We ran r2SCAN on a (100)-oriented surface of SiHfO₄ (P4/nbm) (7.5 Å film) and found that its ionization potential (IP) is 7.86 eV.

We ran HSE06 on a (110)-oriented surface of B3 AlP (9.7 Å film) and found that its ionization potential (IP) is 6.25 eV.

We ran PBE on NaGaSi₂O₆ (C2/c) and found that its average distance between Ga and its 6 nearest neighbours is 2.023 angstrom.

We ran PBEsol on ScCdSn (P6̄2m) and found that its mean atomic volume is 22.4 Å³ per atom.

We ran PBE on a V_{Ag}⁰ center (next to 8 Ag, 2 In and 2 Sn) in Ag₉InSnSb (P4mm) (24-atom cell, from the pure elements) (remark: doubtful) and found that its ΔEf is 0.48 eV.

We ran PBE on a (100)-oriented surface of ordered TiGe₀.₅Si₁.₅ (C2) (6.4 Å film) and found that its average nearest-neighbor distance is 2.558 angstrom, its separation of the film's two opposite outermost atomic planes is 4.527 angstrom and its separation of the closest pair of atoms is 2.519 angstrom.

We ran PBE on Heusler-type Mn₃Si (remark: doubtful) and found that its magnetic moment is 0.25 μB per atom.

When a (110)-oriented surface of zinc-blende BP (F4̄3m) (8.0 Å film) is calculated with WC, the CBM depth below vacuum is 5.18 eV.